Q: What does DFT (PBEsol) give for GaIn2N5Sc2 in C2/m, no. 12 (remark: doubtful)?
A: The conduction-band effective mass is 0.19 m0.

Task: estimate the DFT (PBEsol) result for the Ga3N2P(110) surface in Cmc2_1, no. 36 (d_slab = 10.2 Å).
Answer: ionisation energy 5.8 eV

Task: estimate the DFT (PBEsol) result for the CaNi2Sb2Zr(11-20) surface in R3m, no. 160 (d_slab = 4.3 Å).
Answer: electron affinity χ 3.2 eV

Task: estimate the PET-OMat-S (machine-learned potential) result for the CsLuTe2(11-20) surface in P6_3/mmc, no. 194 (d_slab = 6.6 Å).
Answer: surface energy 0.3 J/m²